one Nb atom on free-standing graphene with a 21.8° tilt boundary of pentagons and heptagons / RPBE on r²SCAN+rVV10 geometries (remark: not checked against measurements) / through-sheet diffusion barrier from where the atom lands: 3.70 eV
clean silicon (001) surface with a 2×1 reconstruction, reaction BH3(g) → BH2* + H* (dissociative adsorption) at the two atoms of one dimer (bare Ge and bare Ge), A = 2.36 nm² per surface cell / HSE06-D3(BJ)//r²SCAN+rVV10 (remark: not checked against measurements) / adsorption energy of the reactant before it reacts (negative values mean binding): -1.49 eV / energy change on going from the separated reactants to the product: -1.51 eV
the reaction CHCC(O)CHCCC* → CHCC(O)CHC* + C2* on Ir(211) / RPBE//rev-vdW-DF2 / intrinsic activation energy of the surface step, from the adsorbed reactant: 1.59 eV
the gas-phase dissociative ionization e⁻ + GeMe2 → GeMe + CH3⁺ + 2 e⁻ / B2GP-PLYP-D3(BJ)//ωB97X-D3(BJ) (remark: not checked against measurements; a structure keeps a stray imaginary mode) / Eth (thermochemical, 0 K): 12.46 eV
amorphous indium gallium zinc oxide with an atomic ratio of In:Ga:Zn = 1:2:1, O atom (bonded to 2 In, 1 Ga and 1 Zn; 3.85 Å from the defect) at interstitial H (charge +1; as a hydroxyl; nearest metals Zn at 2.5 Å, Zn at 2.5 Å, Zn at 2.5 Å, Ga at 3.2 Å and Ga at 3.2 Å) / DFT (r2SCAN) (remark: not checked against measurements; a learned potential made the glass; without the cell's charged background, about 0.2 eV higher per unit of positive charge; with the core hole its sign may differ) / initial-state O 1s binding energy relative to the average for oxygen in the defect-free film: -0.14 eV / O 1s BE shift (initial state only, same atom, defective minus pristine): 0.14 eV
SiH4 adsorbed on fluorinated monoclinic HfO2(001), with 7.6 bridging F per nm², coverage 0.95 per nm², intact / rev-vdW-DF2//r²SCAN+rVV10 (remark: not checked against measurements; one of several forms of this termination; the surface is metastable, as it has a lower form) / E_ads (negative for stable adsorption): -0.36 eV
amorphous SiO2 with 4.1 OH per nm², reaction O-H* + AlEt3 → O-AlEt2* + C2H6 (AlEt3 = triethylaluminium), 1.45 nm² cell / optB88-vdW//r²SCAN+rVV10 (remark: not checked against measurements; one patch of a glass that a learned potential made; the slab has a lower form) / reaction energy from the separated reactants to the adsorbed products: -3.07 eV / reaction energy including product desorption, relative to the separated reactants: -2.77 eV / gaseous product desorption energy: 0.30 eV
C-containing Σ = 17 (530)[001] symmetrical tilt boundary in BCC Mo, interstitial solute, areal density 3.46 nm⁻² / DFT (r2SCAN) (remark: the solute changed the boundary's structure) / shortest carbon-molybdenum distance: 2.18 Å / Bader partial charge on the C solute: -1.45 e / solute-induced expansion normal to the boundary (relative to the clean boundary): 0.08 Å
gaseous AlCl(OSiH3), name: chloro(siloxo)aluminium / binary-encounter-Bethe (BEB) theory on Hartree-Fock orbitals with an ωB97M-V threshold (remark: not checked against measurements) / Maxwellian electron-impact ionization rate coefficient at Te = 2 eV: 3.5e-16 m³/s / Maxwellian electron-impact ionization rate coefficient at Te = 3 eV: 2.6e-15 m³/s / Maxwellian electron-impact ionization rate coefficient at Te = 5 eV: 1.6e-14 m³/s / Maxwellian electron-impact ionization rate coefficient at Te = 10 eV: 8.1e-14 m³/s
reaction Rh(acac)(CO)2(g) → Rh(s) + CH2CO(g) + C2H2(g) + 3 CO(g) + 3/2 H2(g), acac: acetylacetonate / RPBE//rev-vdW-DF2 (remark: this method missed its lab check, putting depositions too far uphill) / reaction energy without zero-point or thermal corrections: 6.24 eV / thermodynamic driving force as ΔG of reaction at 200 °C, each gas at 1 bar: 1.69 eV / thermodynamic driving force as ΔG of reaction at 300 °C, each gas at 1 bar: 0.88 eV / thermodynamic driving force as ΔG of reaction at 400 °C, each gas at 1 bar: 0.07 eV
Si(110)-Cl surface, neutral In atom on Si's site, A = 1.25 nm² per surface cell / RPBE//r²SCAN+rVV10 (remark: r2SCAN+rVV10 missed its lab check; includes the strain of a crowded layer) / E_seg (layer 6 → top layer), negative if favorable: -0.31 eV / ΔE_seg(L6→L2), negative for favourable segregation: -0.08 eV / E_seg(6→3), negative = favourable: -0.08 eV / layer-6-to-layer-4 segregation energy, negative values favour segregation: -0.06 eV / segregation energy from the sixth atomic layer to the top atomic layer, with that site's Cl gone to the gas as ½ Cl2 (negative if favourable): 0.27 eV
interstitial H₂ molecule in 4:1:1 amorphous In-Ga-Zn oxide (ratio In:Ga:Zn), averaged over sites bordering voids / HISS + transition-state theory with r²SCAN prefactors (remark: a learned potential made the glass; not checked against measurements) / log10 of the lowest-energy-barrier H₂ hop rate per second at 100 °C (charge 0): -0.8 / log10 of the lowest-energy-barrier H₂ hop rate per second at 250 °C (charge 0): 3.0 / log10 of the lowest-energy-barrier H₂ hop rate per second at 400 °C (charge 0): 5.0